MoAsP in Pmc21, #26, 1 + 1 superlattice by OFR2 -> DOS near EF (about ±0.4 eV) 0.224 states/eV per atom
TaNi in Pmma by MACE-MPA-0 (machine-learned potential) -> ΔEf -0.17 eV atom⁻¹
AlGaSnBi2 in P4/nmm, 1 + 1 superlattice by vdW-DF-cx -> volume 26.8 Å³/atom
Sr2Ca2NiCo3 in Pm, 2 + 2 superlattice by BEEF-vdW -> DOS near EF (about ±0.4 eV) 0.986 states/eV per atom, spin polarization P close to the Fermi level -46.24 %, maximum atom-resolved spin moment 1.039 Bohr magnetons
ordered ZrIr2Sn0.5Si0.5 in Amm2, #38, 1 + 1 superlattice by MS2 -> DOS near EF (about ±0.4 eV) 0.561 states/eV per atom
Zr6GeBi2 in P-6 by PET-MAD-S 1.6 (machine-learned potential) -> C44 57.33 GPa, Hill-averaged Poisson ratio 0.326, longitudinal sound velocity vl (polycrystalline) 4.374 km s⁻¹, transverse elastic wave velocity in the polycrystal 2.224 km s⁻¹, ΘD (elastic) 261.0 K
V3Mo3Si2 in R32, #155, 1 + 1 superlattice by HSE06 -> volume 13.4 Å³/atom
Ni4BC in P-6m2, 1 + 1 superlattice by SevenNet-0 (machine-learned potential) -> volume 9.4 Å³/atom